With r²SCAN, we obtain for ScTc₂ (Fd3̄m) a formation energy from the elements of -0.29 eV/atom.
Calculations on the spinel CdGa₂O₄ (311) surface with r²SCAN (remark: may be polar) yield a surface formation energy of 1.33 J/m2.
Calculations on V_Te⁰ in As₂Ca₄GaNaTe₃ (P2₁/c) with r²SCAN+rVV10 yield a total magnetic moment change ΔM upon vacancy formation of 0.00 μ_B.
Calculations on CaLu₄NaO₈Rb (Cmc2₁) with r²SCAN yield a ρ of 7.65 g/cm3, a decomposition energy ΔEd (compound minus competing phases) of 66 meV/atom and a cohesive energy of 6.18 eV/atom.
With r²SCAN, we obtain for B₃O₆Y (P2₁) a ρ of 4.30 g/cm3, a decomposition energy ΔEd (compound minus competing phases) of 28 meV/atom and a cohesive energy of 6.91 eV/atom.
With r²SCAN, we obtain for Fe₁₆Hf₃Sc₄Zr (R3m) a G of 84 GPa and an E of 209 GPa.
Calculations on Ra3GaN3 (Pnma) with r²SCAN yield a V/N of 25.1 Å3/atom.
Calculations on HfHgN₂ (R3̄m) with r²SCAN+rVV10 yield a bulk modulus K of 171 GPa.
Calculations on the Au₂GaMg (101̄3) surface (P6₃/mmc) with r²SCAN yield a surface formation energy of 1.00 J/m2.
Calculations on the (11-24) surface of NdThNi4 (P6/mmm) (no spin) with GGA-PBEsol yield a surface formation energy of 1.48 J/m2.
Calculations on Li2MgMo6Se8 (P1) with r²SCAN yield a bulk modulus K of 56 GPa.
Calculations on CdMg₂Se₅Zn₂ (Imm2) with r²SCAN+rVV10 yield a formation energy from the elements of -1.04 eV/atom.